First-principles data

Mg_{Si}–B_{Si} in 4H-silicon carbide (4H polytype, charge +1, spin 1, on the quasi-cubic site of Si and the quasi-cubic site of Si, about C1 symmetry, nucleus: Si with 4 C at 1.87 to 1.90 Å, 1.87 Å from the atom with the most spin) was studied in HSE06 (remark: the isotropic part lacks core polarization), where its ²⁹Si Fermi contact term equals 11.2 MHz and its axial component b of the ²⁹Si hyperfine tensor (A∥ = a + 2b) equals -0.69 MHz.